Computed values

HSE06 run on GeCrTe3, atomically thin sheet (remark: doubtful: the step to a band edge, which was taken from another method's bands, may not hold here) finished: electron affinity = 4.3 eV